Simulation summary

We ran CCSD(T)//ωB97X-D3(BJ) on the reaction CH2FCHF2(g) + e⁻ → CHF2(g) + CH2F⁻(g) (parent molecule: 1,1,2-trifluoroethane) (remark: not checked against measurements) and found that its thermochemical threshold energy at 0 K is 3.82 eV.
We ran r2SCAN+rVV10 on free-standing monolayer h-BN with a single B vacancy whose 3 rim atoms are replaced by O (in a periodic sheet of 71 atoms) and found that its highest filled level relative to the vacuum is -6.14 eV and its lowest empty level relative to the vacuum is -0.83 eV.
We ran PBEsol on r2SCAN geometries on an added Mg atom in a-Ti42Si8N50 (initial guess: largest voids, structure relaxed, mean across sites) (remark: not checked against measurements; a learned potential made the glass) and found that its solution energy (against bulk Mg) is -0.77 eV.
We ran B2GP-PLYP-D3(BJ)//ωB97X-D3(BJ) on the gas-phase dissociative ionization e⁻ + SiMe3(OCH2CF3) → SiMe3 + OCH2CF3⁺ (rearranged) + 2 e⁻ (remark: not checked against measurements) and found that its thermochemical threshold energy at 0 K is 12.95 eV.
We ran RPBE on rescaled rev-vdW-DF2 geometries on the Ir(111) slab with a single Mn-for-Ir substitution at 2.2 Å depth (remark: the same calculation in rev-vdW-DF2 missed its lab check on pure metals) and found that its substitution energy (Mn taken from a free Mn atom, Ir returned to solid Ir) is -4.26 eV and its segregation energy (from the like site 4.4 Å deep, negative if this site is favored) is -0.34 eV.
We ran LC-ωPBE-D3(BJ)/SMD//B3LYP-D4 on the breaking of the Si-Si bond by HF in aqueous solution (SiGeSn modeled as the cluster Si(SiH3)(SnH3)(OH)-SiH3) (1 M etchant, 3 more waters treated explicitly, associative channel) (remark: this method missed its lab check; a structure keeps a stray imaginary mode) and found that its Gibbs energy of the second transition state relative to the separated reactants (Si-Si breaks and 2 H transfers, 25 °C) is 111.4 kJ/mol.
We ran r2SCAN+rVV10 on ZrO2 in the tetragonal P42/nmc structure with Sc replacing 3.12% of the cations and F replacing 1.56% of the anions (fully relaxed Zr31ScO63F supercell, one special quasi-random structure) (remark: not checked against measurements) and found that its mean optical permittivity is 5.06.
We ran ωB97X-D3(BJ) on gaseous SbBr3 (name: antimony tribromide) and found that its Hirshfeld charge on the Sb atom is 0.42 e and its Hirshfeld charge on each Br atom is -0.14 e.
When the reaction iPr-dad* → 2 CH3CH(CH3)NCH* on Ni(111) (iPr-dad: 1,4-diisopropyl-1,4-diazabutadiene) is calculated with harmonic transition-state theory on optB88-vdW//rev-vdW-DF2 (remark: the same calculation in rev-vdW-DF2 missed its lab check on barriers), the log10 of the forward rate constant in s⁻¹ (200 °C) is 8.2, the log10 of the forward rate constant in s⁻¹ (300 °C) is 9.1, the log10 of the forward rate constant in s⁻¹ (400 °C) is 9.7, the log10 of the backward rate constant in s⁻¹ (300 °C, per site at unit coverages) is 7.0 and the log10 of the reaction probability per collision from the gas (300 °C) is 0.0.
When H2S/fluorinated m-HfO2(-111) (18.3 F nm⁻²) (molecularly adsorbed at 0.76 per nm²) is calculated with RPBE-D3//r2SCAN+rVV10 (remark: not checked against measurements; the surface is metastable, as it has a lower form; a bond of the surface opens), the adsorption energy (negative if bound) is -0.38 eV.
We ran HSE06 (partly with r2SCAN force constants) + T-matrix and Boltzmann transport on a F dopant on an O site (FO) in rutile GeO2 (charge state +1, free-carrier scattering neglected, defect concentration 1 × 10²⁰ cm⁻³, directionally averaged) (remark: the same calculation in r2SCAN missed its lab check on dopants that give free carriers; the defect's scattering is probably a little low) and found that its reduction of the lattice thermal conductivity at 300 K is 8.5 % and its added thermal resistivity at 300 K is 1.8 m K/kW.
When a C atom (in C2H4O2; bonded to 2 O and C, and to C of the surface) of reacted acetic acid (turned into C3H7O2 (with CH3 from the slab, on Si)) on amorphous SiO2 with 4.1 Si-CH3 per nm² (coverage 0.69 per nm²) is calculated with r2SCAN ΔSCF on r2SCAN+rVV10 geometries (remark: its lab check passed, but had no case like this; one small patch, and a learned potential made the glass; other products may be lower), the core-level C 1s binding energy (from the vacuum level of the adsorbate-free surface, calibrated to one measured line) is 292.82 eV.
We ran scalar-relativistic MP2 on an isolated neutral Ge–Tl atom pair (lowest-energy state found, with respect to the isolated atoms) (remark: not checked against measurements) and found that its interaction energy (0.8 Å apart) is 565.6 eV, its interaction energy (0.9 Å apart) is 349.5 eV and its interaction energy (1 Å apart) is 217.8 eV.
We ran r2SCAN on r2SCAN+rVV10 geometries on a C atom (bonded to 3 H and Al, and to Ru of the surface) of intact adsorbed AlMe3 on (2×2)-O/Ru(0001) (0.25 ML, hcp hollow) (adsorbed at a surface density of 0.99 × 10¹⁴ per cm²) (remark: partly dissociated, with a bond stretched by over 18%; at best metastable, as a reacted form is lower) and found that its Bader charge of C (ground state) is -0.54 e, its Bader charge of C (with the core hole, counting its charge) is -1.31 e and its adsorbate's gain of Bader electrons with the core hole (which overstates the charge transfer) is 0.58.
When Si on Al's site next to a vacancy of O in α-Al2O3 (R-3c) (charge -2, spin 1/2, about C1 symmetry, nucleus: Si with 1 O at 1.90 Å, part of the defect and with the most spin) is calculated with DFT-HSE06 (remark: the isotropic part lacks core polarization), the principal ²⁹Si hyperfine value (smallest in size) is -682 MHz, the principal ²⁹Si hyperfine value (middle in size) is -697 MHz and the principal ²⁹Si hyperfine value (largest in size) is -911 MHz.
When gaseous FeCp(SiH3)(CO)2 is calculated with ωB97M-V//PBE0-D3(BJ), the ground-state spin multiplicity is 1.